Q: What does PBEsol on r²SCAN+rVV10 geometries give for an isolated slab with 6 metal-atom layers built from bulk antipolar Pbca HfO2 in the (010) orientation (indexed on a 10.0 × 5.2 × 5.0 Å cell, with 2 HF taken up on each face per 50 Å² cell) (remark: not checked against measurements; sensitive to the arrangement of H)?
A: The absolute electrostatic potential energy difference between the vacuum regions on either side of the slab is 0.01 eV.

Task: estimate the ωB97X-D3(BJ) result for gaseous Co(vtms)(CO)(NO) (name: carbonyl(nitrosyl)(vinyltrimethylsilane)cobalt).
Answer: minimum Co–C distance between central atom and ligand 1.822 Å, max. central atom-ligand distance d(Co-C) 2.084 Å, interatomic distance d(Co-N) 1.687 Å, ∠C–Co–N 115 deg, C-Co-vtms angle 114 degrees and N-Co-vtms angle 131 degrees

Task: estimate the DFT (r2SCAN) result for an additional zinc atom in the amorphous Na2Si2O5 matrix (charge 0, mean over cells' lowest sites) (remark: not checked against measurements; a learned potential made the glass).
Answer: solution energy relative to bulk Zn 1.44 eV and insertion energy relative to an isolated Zn atom -0.04 eV

Task: estimate the ωB97X-D3(BJ) result for the TS of the gas-phase protonolysis MoOCl3 + (CH3)3CNH2 → MoO((CH3)3CNH)Cl2 + HCl (doublet path).
Answer: length of the breaking Mo–Cl bond 2.82 Å, Mayer bond order of the breaking Mo–Cl bond 0.38, length of the breaking H–N bond 1.70 Å, Mayer bond order of the breaking H–N bond 0.11, r(Mo–N) for the bond being formed 1.98 Å and Mo–N Mayer bond order (forming bond) 0.87

Task: estimate the r²SCAN with half a core hole result for an O atom (neighbours Zn at 2.06 Å (which has 4 O), In at 2.13 Å (5 O), In at 2.13 Å (5 O), In at 2.19 Å (6 O)) in amorphous 2:2:1 indium-gallium-zinc oxide (defect-free, quenched sample 5, 1 eV broadening, energy scale calibrated to ZnO's measured peak) (remark: such values missed their lab check; a learned potential made the glass).
Answer: O K-edge onset energy (σ = 0.25 Mb) 531.71 eV, E_centroid (O K-edge XAS, 528–548 eV) 538.41 eV, X-ray absorption peak energy E_p (O K edge, 1st of 2 peaks) 533.3 eV and E_peak (O K-edge XAS, 2nd of 2 peaks) 536.1 eV

Q: What does rev-vdW-DF2 give for RhF6 adsorbed on Rh(111) with a precoverage of 5.0 C2H5 nm⁻² (1.01 nm² cell)?
A: The q_Bader(ads) is -1.76 e, the work function shift upon adsorption is 1.97 eV and the highest harmonic vibrational frequency of the adsorbate is 585 cm^-1.

Q: What does rev-vdW-DF2 give for MoO2Br2 adsorbed on Mo(321) precovered with 5.4 Al per nm² (1.11 nm² cell) (remark: it may split as it lands)?
A: The r_max(Mo–O), adsorbate-internal bonds is 2.10 Å.

Q: What does hybrid DFT (HSE06) give for interstitial hydrogen in amorphous indium hafnium oxide (In:Hf = 5:1) (Fermi level at the conduction band minimum, against ½H2) (remark: a learned potential made the glass; not checked against measurements)?
A: The standard deviation of the defect formation energy across sites (q = +1) is 0.18 eV and the intersite standard deviation of the energy of formation at charge -1 (hydride centres only at charge -1) is 0.31 eV.

Task: estimate the RPBE result for Sn at the coincidence interface of Mo(110) with N-terminated TiN(111) (one solute atom per 0.98 nm², matched at 14:13 surface cells, rotated by 0.8°, TiN strained by 0.2% and -2.7%) (remark: not checked against measurements; an idealized interface, with no sites tried inside the TiN).
Answer: impurity segregation energy from substitutional solution in bulk molybdenum, energetically most favourable site (negative if bound) -0.39 eV

Q: What does DD-PBE0 on HSE06 geometries give for K on Al's site in wurtzite AlN (P63mc) (charge +1, spin 3/2, about C3v symmetry, nucleus: Al with 4 N at 1.86 to 1.89 Å, 1.89 Å from the atom with the most spin, mean of 6 alike) (remark: a state with opposed spins is lower; the ground state is unsure; the isotropic part lacks core polarization)?
A: The a_iso(²⁷Al) is -9.33 MHz and the ²⁷Al anisotropic hyperfine constant b (A∥ = a + 2b) is 0.26 MHz.

Q: What does HSE06 on r²SCAN geometries give for an O atom (bonded to 2 In and 2 Zn at 2.03 to 2.16 Å) in amorphous In-Zn oxide (In:Zn = 2:1) (defect-free, quenched sample 7) (remark: such values missed their lab check; a learned potential made the glass)?
A: The ¹⁷O quadrupolar coupling constant C_Q is -3.14 MHz.

Q: What does detailed balance with unit sticking on optB88-vdW//rev-vdW-DF2 give for CF4 adsorbed on the Ir(100) surface (remark: the same calculation in rev-vdW-DF2 missed its lab check on binding energies)?
A: The desorption rate constant at 200 °C, log10(k/s⁻¹) is 12.7, the desorption rate constant at 300 °C, log10(k/s⁻¹) is 12.9 and the desorption rate constant at 400 °C, log10(k/s⁻¹) is 13.0.

Task: estimate the r²SCAN with a full core hole result for an O atom (neighbours Ga at 1.96 Å (which has 4 O), Zn at 2.00 Å (4 O), Ga at 2.01 Å (5 O), In at 2.40 Å (6 O)) in amorphous In-Ga-Zn oxide (In:Ga:Zn = 4:2:3) (defect-free, quenched sample 5, 1 eV broadening, energy scale calibrated to ZnO's measured peak) (remark: such values missed their lab check; a learned potential made the glass).
Answer: O K-edge onset energy (σ = 0.25 Mb) 532.40 eV, E_centroid (O K-edge XAS, 528–548 eV) 538.38 eV, X-ray absorption peak energy E_p (O K edge, 1st of 2 peaks) 534.5 eV and E_peak (O K-edge XAS, 2nd of 2 peaks) 538.6 eV

Q: What does DFT (r2SCAN) give for a C–vacancy defect pair (C_Al–V_Al) in α-aluminum oxide (R-3c, rhombohedral) (charge +2, C1 but nearly C3 symmetry, local vibrational mode: the 3rd highest of 3, mostly of atoms other than the defect's C) (remark: the ground state's spin is unsure)?
A: The fraction of the mode's kinetic energy on an O atom 1.29 Å from the defect's C (largest fraction among 3 such atoms) is 0.33, the proportion of the vibrational mode's kinetic energy carried by an O neighbour 1.29 Å away from the C of the defect (2nd greatest share of 3 such neighbours) is 0.33 and the mode kinetic energy fraction on O at 1.29 Å from the defect C atom (3rd highest value among 3 such neighbors) is 0.33.

Task: estimate the r²SCAN+rVV10 result for the reaction Y-O + HCl → Y-Cl + H-O of one molecule with one Y-O bond in amorphous phase of Y2O3 (at one 2.27 Å bond picked for a low product, with the attacked Y bonded to 7 O, and the leaving O to 4 Y at angles of 93°, 123° and 133° to the bond, before the molecule comes) (remark: a learned potential made the glass).
Answer: Bader charge on the attacked Y atom 2.25 e and Bader charge on the leaving O atom -1.45 e

Task: estimate the HSE06 on r²SCAN geometries result for an extra Ir atom in amorphous SiOₓ with x = 1.75 (mean over cells' lowest sites) (remark: not checked against measurements; the glass is a bond-switching model).
Answer: (0/+) thermodynamic transition level above the valence band edge 2.69 eV and (-/0) thermodynamic transition level above the valence band edge 2.81 eV

Q: What does RPBE on r²SCAN geometries give for P-for-Ni substitution in amorphous Ni50Ta50 (mean over sites) (remark: the same calculation in r2SCAN missed its lab check; a learned potential made the glass; only 2 sites gave a value; sites were chosen for an easy hop of the host's atom)?
A: The Q − Q_self for the vacancy hop, with Ni as the self-diffusing atom (barrier difference less binding) is -0.71 eV.

Q: What does HISS give for Bi on Si's site next to interstitial Si in diamond cubic Si (Fd-3m) (net spin 1 μB at charge 0 and 0 μB at charge -1) (remark: it has rearranged away from the named sites; such barriers missed their lab check, and real ones can be far lower)?
A: The classical electron trapping barrier from configuration-coordinate potential energy curves, defect charge 0 before capture is 0.52 eV and the non-radiative electron-capture barrier by Marcus theory, starting from charge state 0 is 0.32 eV.

Task: estimate the DFT (r2SCAN) result for an In atom (bonded to 6 O; 3.21 Å from the defect) at an O vacancy holding two H (charge +2; as one H on metal and a hydroxyl; the missing O was bonded to 2 In and 2 Zn; nearest metals In at 2.1 Å, In at 2.2 Å, Zn at 2.6 Å, Zn at 3.1 Å and Zn at 3.2 Å) in amorphous In-Ga-Zn oxide (In:Ga:Zn = 2:1:3) (remark: not checked against measurements; a learned potential made the glass; without the cell's charged background, about 0.2 eV higher per unit of positive charge; with the core hole its sign may differ).
Answer: initial-state indium 1s core-electron binding energy minus its mean value in the film without defects 0.31 eV and initial-state indium 1s core-electron binding energy minus that of the same atom without the defect 0.23 eV

Q: What does ωB97X-D3(BJ) give for the pre-reactive complex for gas-phase ligand exchange between TaF5 and SiCl(CH3)3 to form TaClF4 and SiF(CH3)3 (singlet)?
A: The S − S(separated reactants) at 298 K and 1 bar is -151.6 J/(mol K) and the Hirshfeld group charge Q of the atoms originating from the first reactant is -0.25 e.

Q: What does r²SCAN+rVV10 give for polar orthorhombic (Pca21) HfO2 with Ca on 3.12% of the cation sites and Mo on 3.12% of the cation sites (stress-free, one quasi-random Hf30CaMoO64 cell, lowest unconstrained path found for polarization reversal in 32 formula units) (remark: not checked against measurements)?
A: The ΔE_sw (switching barrier) is 46.5 meV per formula unit.

Q: What does DFT (PBEsol) give for the band of the Si-O stretch of OH bonded to Hf and Si (one mode per cell) at the reacting site after the step O-HfCl3* + HCOOH → O-HfCl2(O2CH)* + HCl (earlier: HfCl4 binds at O-H and loses Cl as HCl) on α-cristobalite SiO2(101) slab bearing 4.9 single silanols (≡Si-OH) per square nanometer of surface (1.6 nm² cell) (remark: another conformer than in r2SCAN+rVV10; the product may have lower forms)?
A: The d_avg of the bonds involved in the stretching mode is 1.688 Å.

Task: estimate the BEEF-vdW on rescaled rev-vdW-DF2 geometries result for subsurface N migration toward the Si-terminated (112) surface of tetragonal-phase WSi2 (the most weakly bound atom of an adsorbed layer of 9.7 N atoms/nm² (8 per cell), with the others left on the surface, from its most stable site 2.15 to 4.3 Å deep to that up to 2.15 Å deep) (remark: not checked against measurements; the layer reconstructs the surface, and other reconstructions may be lower).
Answer: overall energy barrier without zero-point correction 0.82 eV

Task: estimate the optB88-vdW//rev-vdW-DF2 result for the dissociation of adsorbed Al(CH3)3 into adsorbed Al(CH3)2 and CH3 on Al-terminated RuAl(100) with 13.0 preadsorbed F atoms per nm² (1.07 nm² cell) (remark: this method puts whole depositions too far uphill; the surface itself rearranges; the layer rearranges into a higher form than its reference, and a lower one may exist).
Answer: reaction energy for separately adsorbed reactants and products -0.92 eV